Simulation summary

atomic N on the Pt(111) surface, 2.1 N atoms/nm², most stable site by rev-vdW-DF2 -> vertical offset of N above the highest atoms of the clean substrate 1.10 Å, d_min(N–Pt) 1.95 Å, QTAIM charge of N -0.55 e
N/RuAl(100) (Al-terminated surface), weakest-bound of 7 N_ads per cell (9.8 nm⁻²), lowest-energy site, the rest coadsorbed by rev-vdW-DF2 -> vertical offset of N above the highest atoms of the clean substrate 0.33 Å, d_min(N–Al) 1.77 Å, d_min(N–Ru) 2.16 Å, distance from N to its nearest N neighbor in the adlayer 2.99 Å, QTAIM charge of N -1.73 e
subsurface interstitial N under the Al/Ir-terminated IrAl(110) surface, 2.0 N atoms/nm², most stable site up to 2.15 Å deep by rev-vdW-DF2 -> vertical offset of N above the highest atoms of the clean substrate -0.99 Å, d_min(N–Al) 1.87 Å, d_min(N–Ir) 2.16 Å, QTAIM charge of N -1.56 e
one N atom filling a single Si vacancy in the top atomic layer of the Si-terminated (011) facet of IrSi, b < a < c setting by rev-vdW-DF2 -> vertical offset of N above the highest atoms of the clean substrate 0.16 Å, shift of N from its lattice site 0.69 Å, d_min(N–Ir) 1.88 Å, QTAIM charge of N -0.66 e, maximum host-atom displacement 0.26 Å